With LAK on r2SCAN geometries, we obtain for the metal with the most spin at interstitial H (charge 0; with a neutral H atom or a hole on O) in low-density amorphous InGaZnO₄ (4.75 g/cm³) (remark: a learned potential made the glass; the isotropic part lacks core polarization; such forms are almost never the stable ones; some sites aren't minima in HSE06; most sites ionize in HSE06) an isotropic ⁶⁷Zn hyperfine coupling (mean over 7 sites where that is Zn) of -49.0 MHz, an isotropic ⁶⁷Zn hyperfine coupling (lowest of 7 sites where that is Zn) of -78.0 MHz, an isotropic ⁶⁷Zn hyperfine coupling (highest of 7 sites where that is Zn) of 17.0 MHz and a scatter (1σ) of the isotropic ⁶⁷Zn hyperfine coupling (over 7 sites where that is Zn) of 36 MHz.